Calculated properties

With DFT-HSE06, we obtain for the F–La complex (F_O–La_Hf) in ferroelectric orthorhombic HfO2 (charge +1, spin 1/2, on the O site with 3 Hf at a mean 2.10 Å, about C1 symmetry, nucleus: O with 1 O at 2.07 Å and 4 Hf at 2.19 to 2.33 Å, 2.07 Å from the atom with the most spin) (remark: a lower, rearranged state exists; the electron may be partly the host's own) a net p-electron spin within the atom's projector augmented-wave sphere of 0.347 electrons. With RPBE at r²SCAN's lattice, we obtain for the Be–Zr complex (Be_Al–Zr_Al) in wurtzite AlN (No. 186) (charge state +1, C1 symmetry) an average distance between the defect Be atom and 3 neighboring N atoms of 1.705 angstrom. Calculations on the reaction Rh(cod)(Cp)* → Rh(cyclo[CCHCHCHCH])(cod)* + H* on Rh(211) precovered with 7.9 O per nm² (1.78 nm² cell, cod: 1,5-cyclooctadiene) with rev-vdW-DF2 (remark: the surface itself rearranges; the layer rearranges into a higher form than its reference, and a lower one may exist) yield a carbon-hydrogen distance in the activated complex (bond being broken) of 1.61 angstrom, a ν_imag of the transition state (magnitude, slab frozen) of 755 cm⁻¹, a Q_ads^TS (Bader, net) of 0.24 e and a ΔZPE‡ (forward) of -0.19 eV. With PBEsol on HSE06 geometries, we obtain for the C–In complex (C_Si–In_Si) in diamond cubic Si (No. 227) (charge 0, spin 1/2, about Cs symmetry, nucleus: Si with 4 Si at 2.34 to 2.36 Å, 2.34 Å from the atom with the most spin, mean of 2 alike) (remark: the cell is far too small for this state; the isotropic part lacks core polarization) a ²⁹Si isotropic hf coupling (Axx + Ayy + Azz)/3 of -2.41 MHz and a ²⁹Si dipolar hyperfine coupling T (A∥ = a_iso + 2T) of -2.83 MHz. With DFT-r2SCAN, we obtain for an ordinary Si–O bond near the interface between the SiO2 film and Si0.75Ge0.25(001) strained to match Si (0.8 Å into the amorphous SiO2 from interface 1, total charge 0, reaction: Si-O + NH3 → Si-NH2 + H-O) (remark: one path at one site in one model; may include a change elsewhere in the stack; only H's modes are counted, with one too many at the saddle; not checked against measurements) a vibrational zero-point term in the forward activation barrier for ¹H of -0.139 eV, a zero-point energy correction to the forward activation energy, with deuterium of -0.099 eV, a zero-point energy correction to the reverse barrier for hydrogen of -0.101 eV, a ZPE correction to the reverse activation energy (D) of -0.072 eV, a ΔE_ZPE (reaction, H) of -0.038 eV and a ZPE(final state) − ZPE(initial state), D isotope of -0.027 eV. Calculations on V_N in beta-Si3N4 (N(2c) site on the C3 axis, defect charge +1) with r²SCAN + T-matrix (remark: not checked against measurements; the defect's scattering is probably a little low; a charged defect's resonance can depend on the cell's size; this method makes the pure crystal's conductivity far too high; a lower structure may have been missed; this charge state may not be the stable one) yield a lowest phonon scattering resonance frequency (sharp or broad) from phase-shift analysis of 4.4 THz. With DFT-HSE06, we obtain for the Ga–La complex (Ga_Al–La_Al) in alpha-Al2O3 (No. 167) (charge +1, spin 1/2, about C1 symmetry, nucleus: Al with 6 O at 1.83 to 1.95 Å, 1.92 Å from the atom with the most spin) (remark: the isotropic part lacks core polarization) an a_iso(²⁷Al) of -13.0 MHz and a ²⁷Al anisotropic hyperfine constant b (A∥ = a + 2b) of 2.08 MHz. With dielectric-dependent range-separated hybrid r²SCAN, we obtain for a Mo-site Nb next to a S-site P in an unsupported 2H-MoS2 monolayer (remark: such values missed their lab check) a (0/1-) thermodynamic transition level above the valence band edge of 1.01 eV, a (0/1-) thermodynamic transition level below the conduction band edge of 1.74 eV, a (0/-1) charge transition level relative to the vacuum level of -5.65 eV, a (1-/2-) thermodynamic transition level above the valence band edge of 2.17 eV, a (1-/2-) thermodynamic transition level below the conduction band edge of 0.59 eV and a (-1/-2) charge transition level relative to the vacuum level of -4.49 eV. With r²SCAN+rVV10, we obtain for a supported Mg4 cluster on low-cristobalite SiO2(101) covered with OSiMe3 at 2.4 groups/nm² and OH at 2.4 groups/nm² (lowest-energy isomer identified, without surface reaction) (remark: this method missed its lab check; an atom lies within the surface; may include a change of the surface itself; includes the cost of raising sunken adatoms to the surface; includes a change of depth between the clusters) an energy required to detach a single atom from the cluster onto the bare surface as an isolated adatom of 0.64 eV. With DFT-r2SCAN, we obtain for an O atom (bonded to 3 In and 1 Zn; 3.99 Å from the defect) at two interstitial H from a split H2 (charge 0; as one H on metal and a hydroxyl; the metals nearest to either H are Zn at 1.6 Å, Zn at 2.4 Å, In at 2.5 Å, Zn at 2.6 Å and In at 2.7 Å) in a-InZnO (In:Zn = 2:1) (remark: not checked against measurements; a learned potential made the glass; with the core hole its sign may differ) an initial-state O 1s core-level shift (CLS) from the mean O binding energy in the defect-free film of -0.27 eV and a change in the atom's initial-state O 1s binding energy on introducing the defect of 0.00 eV. Calculations on a substitutional H on an O site in amorphous indium hafnium oxide (In/Hf = 5/1) (mean over sites, EF = Ec, versus ½O2 and ½H2) with HSE06 (relaxed in HSE06) (remark: a learned potential made the glass; not checked against measurements) yield a formation energy at charge +1 of 3.03 eV. With DD-PBE0 on HSE06 geometries, we obtain for a substitutional Mn impurity at the Ga site (Mn_Ga) in zinc-blende GaAs (No. 216) (charge 0, spin 2, about C3v symmetry, nucleus: Ga with 4 As at 2.43 to 2.46 Å, 4.04 Å from the atom with the most spin, mean of 6 alike) a ∫(ρ↑ − ρ↓) dV over the atom's Voronoi cell of 0.014 electrons. With LAK on r²SCAN geometries, we obtain for an O atom (bonded to 3 Ga at 1.89 to 1.94 Å) in a-InGaO (In:Ga = 1:5) (quenched structure 4, no defects) (remark: such values missed their lab check; a learned potential made the glass) a NQCC C_Q for ¹⁷O of 4.62 MHz. With HSE06 on r²SCAN geometries, we obtain for W-doped In2O3 (Ia-3, 6.25% of In sites substituted, 1.9×10²¹ cm⁻³) (uncharged dopants in a regular array, each next to 6 oxygen atoms, r2SCAN lattice as before doping, point symmetry 2 at the dopant, SOC ignored) (remark: not checked against measurements; another form is close in energy, and other methods may prefer it; unreliable, as the coarse k-mesh may polarize the carriers falsely) a VB edge exchange splitting (minority spin minus majority spin) of 0.013 eV and a spin splitting at the bottom of the conduction band (E_minority − E_majority) of -0.095 eV. With r²SCAN+rVV10 on rescaled rev-vdW-DF2 geometries, we obtain for subsurface interstitial O under the stepped Ir(211) surface (the most weakly bound atom of an adsorbed layer of 5.5 O atoms/nm² (4 per cell), with the others left on the surface, most stable site 2.15 to 4.3 Å deep) (remark: the same calculation in rev-vdW-DF2 missed its lab check on pure metals) an energy referenced to oxygen adsorbed on the surface of 3.24 eV. Calculations on single-layer α-In2Se3-structured Al2S2Se with atomic planes S/Al/Se/Al/S from the bottom up (in a form with sixfold metals and the middle anion off-centre, on the polar form's lattice) with DFT-PBEsol (remark: not checked against measurements) yield a ΔE_tot w.r.t. the polar polymorph of -77.29 meV per 5-atom cell. Calculations on Al3Sc (No. 221) (L12 phase, uniaxially strained perpendicular to the (111) planes, in-plane lattice constrained) with RPBE yield a true tensile stress at 18% strain of 13.4 GPa, a true tensile stress at 21% strain of 13.5 GPa, a true tensile stress at 24% strain of 13.4 GPa, a true tensile stress at 27% strain of 13.3 GPa and a true tensile stress at 30% strain of 13.2 GPa. With HSE06 on r²SCAN geometries, we obtain for Si-doped MgZnO2 (Pmc2₁), 6.25% Si_Zn, 1.3×10²¹ cm⁻³ (atomically ordered alloy, neutral dopants on a regular lattice, r2SCAN cell of the dopant-free crystal, SOC off) (remark: this method missed its lab check) a calculated doped-minus-undoped band gap difference using the host-like band edges of -0.356 eV. Calculations on the entrance-channel complex of the gas-phase RuOF4 + N2H4 → Ru(NH2NH)(OH)F4 addition (singlet spin state) with PW6B95-D3(BJ)//ωB97X-D3(BJ) (remark: not checked against measurements) yield a ΔH_298 with respect to the isolated reactants of -112.9 kJ/mol. With r²SCAN on r²SCAN+rVV10 geometries, we obtain for a C atom (in CH3; bonded to 3 H, and to Ge of the surface) of the adsorbed product of the step Ge-H* + AlMe2(OiPr) → Ge-Me* + AlHMe(OiPr) on (2×1)-reconstructed Ge(100) surface with each dimer atom capped by one H (0.78 nm⁻² coverage) (remark: the product may have lower forms) a Bader atomic charge q(C) in the electronic ground state of -0.37 e, a final-state Bader charge of C, including the core-hole charge of -1.20 e and a number of electrons gained by the adsorbate on core-hole formation from Bader analysis, which overestimates the charge transfer of 0.47. With r²SCAN+rVV10, we obtain for the band of the antisymmetric C-H stretch of CH3 bonded to N (2 modes per cell) at the reacting site before the step NMe2* + H* → HNMe2 (earlier: HNMe2 dissociates at a bond to H) on bare molybdenum (110) substrate (simulation cell of 1.1 nm²) (remark: such values missed their lab check in r2SCAN+rVV10) a harmonic vibrational frequency (intensity-weighted average) of 3028 cm⁻¹, a Morse-estimated fundamental ν01 of 2876 cm⁻¹ and a ν̃_harm with H replaced by ²H of 2246 cm⁻¹. Calculations on the Al–F complex (Al_Zr–F_i) in monoclinic ZrO2 (charge -1, spin 1/2, about C1 symmetry, nucleus: Zr with 8 O at 2.05 to 2.36 Å, 2.23 Å from the atom with the most spin) with r²SCAN on HSE06 geometries (remark: this charge is never the stable one) yield a ⁹¹Zr nuclear quadrupole coupling constant (NQCC) of 24.0 MHz and a ∫(ρ↑ − ρ↓) dV over the atom's Voronoi cell of -0.014 electrons. With B3LYP-D4/C-PCM, we obtain for the third transition state in the aqueous cleavage of the Ge-Ge bond of Ge(OH)-Ge at a corner of a ten-atom cage cut from germanium and capped with H, as on a (111) face (a cluster model of germanium) by HF2⁻ (3 further explicit waters, etchant at 1 mol/L, associative path; at this point: 2 H transfers) a Ge-Ge bond distance (bond to the leaving group) of 3.921 angstrom and an unsigned wavenumber of the imaginary mode of 675 cm⁻¹. Calculations on polar orthorhombic (Pca21) Hf0.5Zr0.5O2 with Ba on 3.12% of the cation sites and compensating vacancies on 1.56% of the O sites ((001) film at -3% biaxial strain, one quasi-random Zr16Hf15BaO63 cell, uniform polarization reversal through the tetragonal structure) with r²SCAN+rVV10 (remark: not checked against measurements; the reversed state isn't stable) yield a barrier to reach the tetragonal phase of 63.1 meV per formula unit.